crystal	space group	case	theory	remark	result
the reaction Ni(Me-amd)2(g) + 8 H2O(g) → Ni(s) + 4 CO2(g) + 4 HCN(g) + 15 H2(g)	-	Me-amd: N,N'-dimethylacetamidinate	RPBE//rev-vdW-DF2	this method missed its lab check, putting depositions too far uphill	electronic reaction energy ΔE_r 8.79 eV; Gibbs free energy of reaction at 200 °C and 1 bar partial pressure of each gas -2.50 eV; Gibbs free energy of reaction at 300 °C and 1 bar partial pressure of each gas -4.20 eV; Gibbs free energy of reaction at 400 °C and 1 bar partial pressure of each gas -5.94 eV
Al₃YN₄	Cm, monoclinic	Er_{Y}, an ordered alloy	r2SCAN	-	number of unpaired non-4f electrons (q = +1) 1; number of unpaired non-4f electrons (q = 0) 0.0
pristine rutile SnO₂(110) surface	-	band of the antisymmetric Sn-O stretch of O bonded to Mo and three Sn (the higher in wavenumber of 2 such; one mode per cell) at the reacting site after the step MoO2Cl2 → MoO2Cl* + Cl*, 1.3 nm² cell	rev-vdW-DF2	the product may have lower forms	mean bond distance of the stretching bonds 2.111 angstrom
unpassivated (110) face of rutile-structured GeO₂	-	ordered monolayer of the phosphonic acid C10H6F17O3P (R-PO(OH)2 → RPO3H* + H*, R = 1H,1H,2H,2H-perfluorodecyl, H* on a surface anion)	rev-vdW-DF2	this kind of calculation missed its lab check; sensitive to the slab's thickness; at one density or more, a proton has passed between the heads, so the equation gives their average form; at one density or more, protons moved, so the layer isn't quite the equation's product	surface coverage that minimizes the energy per molecule (out of 2.24, 2.8 and 3.74) 2.24 molecules/nm²
Si4O5N2 on Si(001)	-	Si atom (bonded to 3 O at 1.59 to 1.62 Å and 1 N at 1.70 Å; bonded to the added O; 1.1 Å into the amorphous Si4O5N2 from the interface) at interstitial O (charge 0; 0.5 Å into the Si from the interface) in a stack	HSE06 ΔSCF	atoms' shifts narrowly missed their lab check; one small model of the interface; the frozen core made Si's shifts 12% too large in test molecules	Si 2p core-level shift (CLS) referenced to the same atom in the defect-free cell 0.81 eV
single Zn atom adsorbed on monolayer 1T-PtS₂	-	-	PBEsol	the same calculation in r2SCAN+rVV10 missed its lab check on metal adatoms	adsorption energy relative to the free atom (negative = bound) -0.363 eV
amorphous phase of In-Ga-Zn-O with 3:2:1 cation stoichiometry	-	O atom (bonded to 2 In and 1 Ga; 3.58 Å from the defect) at interstitial H (charge +1; as a hydroxyl; nearest metals In at 2.5 Å, Zn at 2.5 Å, Zn at 2.8 Å, In at 2.9 Å and In at 3.0 Å)	LAK on r2SCAN geometries	such values missed their lab check; a learned potential made the glass	¹⁷O C_Q 4.61 MHz
unpassivated (110) face of rutile-structured TiO₂	-	ordered monolayer of the amine C12H27N (R-NH2 → RNH2*, R = dodecyl)	optB88-vdW on rev-vdW-DF2 geometries	not checked against measurements; sensitive to the slab's thickness; a small difference, which magnifies errors; at one density or more, not every molecule is bonded to the surface	ΔE per added molecule (3.49 → 5.23 molecules/nm², ΔE < 0 favorable) -2.0 eV
InGaZnO₄ in the R3m structure with 11.1% B occupancy of the Zn positions (dopant density 1.4×10²¹ cm⁻³)	-	crystal with Ga and Zn in separate layers, periodic array of neutral dopants, at the undoped r2SCAN lattice, site symmetry m, no spin-orbit coupling	LAK on r2SCAN geometries	not checked against measurements; another form is close in energy, and other methods may prefer it	band velocity renormalization v/v_undoped at the Fermi surface (corrected for Brillouin-zone folding) 0.98; Bloch spectral weight of the unfolded band at the Fermi level E_F 94 %; proportion of the band's wavefunction weight on B sites at E = E_F 0.4 %; fraction of the band on the replaced host atom prior to doping, at the Fermi surface 0.9 %
bare Ir(111) surface	-	ordered monolayer of the carboxylic acid C5H10O2 (R-COOH → RCOO* + ½ H2, R = butyl), 4.49 molecules per nm², 2 per cell	optB88-vdW on rev-vdW-DF2 geometries	this kind of calculation missed its lab check; such changes were mostly too negative; noisy by about 0.05 eV	WF shift vs. uncoated substrate -2.06 eV
a-SiO₂ (4.1 F/nm²)	-	etch step (*O)3SiF + CF2(g) → (*O)2SiF-CF2-*O (CF2 inserting into the Si-O back bond), at a site with one Si that starts bonded to F at 1.56, O at 1.61, O at 1.62 and O at 1.64 Å, whose 1.62 Å bond breaks, 1.45 nm² cell	r2SCAN+rVV10	one edge is a state of the slab's back; one patch of a glass that a learned potential made; one site of one small amorphous model; the surface is metastable, as it has a lower form	position of the slab's highest filled level prior to reaction, with the vacuum level set to zero -8.84 eV; E_LUMO − E_vac of the slab before reaction -2.35 eV
amorphous Ga-Zn oxide (Ga:Zn = 1:5)	-	O atom (neighbours Ga at 1.85 Å (which has 4 O), Zn at 1.93 Å (4 O), Zn at 2.08 Å (4 O); 2.67 Å from the defect) at interstitial H (charge -1; as H on metal; nearest metals Zn at 1.6 Å, Zn at 1.7 Å, Zn at 2.8 Å, Zn at 3.1 Å and Zn at 3.2 Å)	r2SCAN ΔSCF	not checked against measurements; a learned potential made the glass; usually not the lowest form at this charge; includes a lasting rearrangement of the glass; without the cell's charged background, about 0.2 eV higher per unit of positive charge	XPS chemical shift ΔE_b of the O 1s level relative to its mean in the defect-free film -0.27 eV
3C-silicon carbide	-	B_{Si}–C_{Si}, 3C polytype, charge 0, spin 1/2, about Cs symmetry, nucleus: Si with 4 C at 1.88 to 1.92 Å, 4.32 Å from the atom with the most spin	DD-PBE0 on HSE06 geometries	-	spin density integrated over the atom's Voronoi cell 0.010 electrons
Mg-doped rock-salt CaO (1 Mg replacing Ca in 16 formula units)	-	stress-free, space group Im-3m	r2SCAN+rVV10	not checked against measurements	CN_eff(Mg) 6; largest Mg displacement magnitude u_max from ideal positions 0.00 angstrom; largest O displacement magnitude u_max from ideal positions 0.09 angstrom
Re cluster with 3 atoms on Rh(111)	-	unreacted with the surface	RPBE	the same calculation in r2SCAN+rVV10 missed its lab check	E_upright/heaped − E_flat 1.63 eV
t-HfO₂ (001) slab in vacuum (P42/nmc, 6 cation layers)	-	indexed on a 3.6 × 3.6 × 5.2 Å cell, with 4 H2O taken up on each face per 25 Å² cell	one-shot HSE06 on r2SCAN+rVV10 orbitals and geometries	not checked against measurements; it may have no barrier to the lower form; some molecules are loosely bound and turn easily; sensitive to the arrangement of H; only metastable; the k-mesh can miss a band edge	E_vac − E_CBM(bulk) averaged over both faces 1.90 eV
reaction MoCp2* + H* → Mo(Cp)* + CpH* on Si-terminated hexagonal MoSi2(10-11)	-	-	harmonic transition-state theory on optB88-vdW//rev-vdW-DF2	the same calculation in rev-vdW-DF2 missed its lab check on barriers; the surface itself rearranges; the path may rise further; only an estimate, as no saddle converged	log10 of the forward reaction rate per site in s⁻¹ at unit coverages and 200 °C -1.3; log10 of the forward reaction rate per site in s⁻¹ at unit coverages and 300 °C 1.4; log10 of the forward reaction rate per site in s⁻¹ at unit coverages and 400 °C 3.2
indium gallium zinc oxide (ZnInGaO₄)	R3m, rhombohedral	Au_{In}, ordered model, charge +2, no free-carrier scattering, 1e20 defects/cm³	HSE06 (partly with r2SCAN force constants) + T-matrix and Boltzmann transport	the same calculation in r2SCAN missed its lab check on dopants that give free carriers; the defect's scattering is probably a little low; the change in the bonds probably reaches beyond the atoms calculated; the real, disordered material conducts heat much less well	avg. phonon-defect scattering rate (ΔIFC only, f = 0.5 THz) 0.030 ns⁻¹; avg. phonon-defect scattering rate (ΔIFC only, f = 1 THz) 0.46 ns⁻¹; avg. phonon-defect scattering rate (ΔIFC only, f = 1.5 THz) 2.6 ns⁻¹; avg. phonon-defect scattering rate (ΔIFC only, f = 2 THz) 11 ns⁻¹
additional O atom in a-Ni₆₀Nb₄₀	-	in one cell, at the highest saddle of the easiest endless path, with nearby atoms Nb 1.96, Ni 1.97, Nb 2.01, Ni 2.09, Nb 2.19 Å away	r2SCAN	a learned potential made the glass; no mode is imaginary here, as the unstable one also moves the host	lowest of the three normal-mode frequencies of oxygen in a rigid host 20 1/cm; median of the three oxygen vibration frequencies in the frozen-host approximation 328 1/cm; O vib. freq. (highest of 3, fixed host) 678 1/cm
gaseous Ni(dmae)2	-	name: bis(2-dimethylaminoethoxo)nickel	binary-encounter-Bethe (BEB) theory on Hartree-Fock orbitals with an ωB97M-V threshold	not checked against measurements	total electron-impact ionization cross section at 8 eV 0.229 Å²; total electron-impact ionization cross section at 10 eV 0.587 Å²; total electron-impact ionization cross section at 12 eV 1.33 Å²; total electron-impact ionization cross section at 15 eV 3.26 Å²; total electron-impact ionization cross section at 20 eV 8.49 Å²; total electron-impact ionization cross section at 30 eV 17.4 Å²
CF₃C(O)CC(CF)O* → CC(O)CC(CF₃)O* + F* on Al/Cu-terminated θ-CuAl₂(101)	-	-	RPBE//rev-vdW-DF2	-	transition-state energy relative to the adsorbed reactant 0.20 eV
vacancy-compensated P42/nmc HfO₂ with 6.25 cation% La and 1.56% of the O sites empty (dopants filling adjacent cation layers in sequence, layer normal along c of the polar phase)	-	stress-free, Hf30La2O63 cell	PBEsol	the same calculation in r2SCAN+rVV10 missed its lab check; the tetragonal cell is distorted, and is tetragonal only on average; linear only in small fields	mean static relative permittivity at constant strain 35.6; smallest eigenvalue of the static ε_r tensor at zero strain change 25.9; intermediate principal static dielectric constant at constant strain 30.0; highest principal component of the static clamped-strain permittivity 51.0
interstitial O near the interface of amorphous HfO2 on monolayer MoS2	-	3.7 Å into the amorphous HfO2 from interface 2, bonded to 1 Hf + 1 O at charge +1, bonded to 3 Hf at charge -2	HSE06+D3(BJ)	one site in one model; its depth differs with its charge; this method missed its lab check	Fermi-contact term A_iso for O-17, atom of highest spin density, q = +1 -60.5 MHz
diffusion of the interstitial O along the coincidence interface of tetragonal WSi2(110) with Ta-terminated WC-type TaN(0001)	-	matched at 4:9 surface cells, rotated by 0.2°, TaN strained by 3.1% and 2.3%	r2SCAN	this method missed its lab check; an idealized interface	point-defect segregation energy from bulk WSi₂ (negative if exothermic) -4.42 eV
bare Ti(0001)	-	ordered monolayer of the carboxylic acid C9H18O2 (R-COOH → RCOO* + ½ H2, R = octyl), 5.39 molecules per nm², 2 per cell	r2SCAN+rVV10 on rev-vdW-DF2 geometries	not checked against measurements; r2SCAN+rVV10's magnetism here may be an artefact	substrate workfunction (WF) before SAM deposition 4.62 eV
gaseous Nb(OH)2Cl3	-	-	ωB97X-D3(BJ)	-	electric dipole magnitude 0.98 D
MeOH adsorbed on TiN(111), with a full layer of F in the places of the next N	-	coverage 1.08 per nm², intact	rev-vdW-DF2	not checked against measurements; an idealized termination	adsorption energy (negative if bound) -0.18 eV
amorphous phase of In-Ga-Zn-O with 2:3:1 cation stoichiometry	-	24 In atoms, defect-free, quenched sample 6	r2SCAN with semicore states	such values missed their lab check, which had only other elements; a learned potential made the glass	mean absolute C_Q(¹¹⁵In) (all sites) 238 MHz; site-averaged magnitude of the ¹¹⁵In NMR quadrupolar coupling C_Q (10 sites with 5 O in the first coordination shell) 281 MHz; site-averaged magnitude of the ¹¹⁵In NMR quadrupolar coupling C_Q (13 sites with 6 O in the first coordination shell) 206 MHz
adsorbed NH₂NH on a ruthenium (101̄5) surface already covered with 1.8 ethylbenzene molecules per square nanometer	-	1.69 nm² cell, PhEt: ethylbenzene	r2SCAN+rVV10//rev-vdW-DF2	the same calculation in rev-vdW-DF2 missed its lab check on clean surfaces	formation energy referenced to gas-phase NH₃ and H₂ 0.32 eV
HZO (HfZrO₄)	Pc, monoclinic	F_{O}–F_{O}, polar orthorhombic phase, Hf and Zr in alternate (001) planes, charge +1, spin 1/2, on the O site with 1 Hf and 2 Zr at a mean 2.11 Å and the O site with 2 Hf and 1 Zr at a mean 2.11 Å, about C1 symmetry, nucleus: Hf with 7 O at 2.06 to 2.32 Å, 3.27 Å from the atom with the most spin	HSE06	this charge is never the stable one	spin density integrated over the atom's Voronoi cell 0.059 electrons; site-projected net spin of p character (PAW sphere) 0.001 electrons; d-orbital spin population in the atom's PAW sphere 0.050 electrons
TiAlN2	I41/amd	interstitial I, most stable site, I takes a site of N and pushes that atom out, I next to 3 Al and 3 Ti and 11 N, host N displaced off the lattice sites	r2SCAN	-	net Bader charge of iodine -0.84 e; Bader atomic volume of iodine 20.6 Å³
W substituting for Ga near the a-Al₂O₃/a-InGa₃Zn₂O₈ interface	-	0.6 Å into the amorphous InGa3Zn2O8 from interface 1, at a site bonded to 4 O	TASK	one site in one model; includes a wider rearrangement of the stack; a lower state of another sort isn't counted; not converged with the cell's size	U_eff (q = +2) -0.19 eV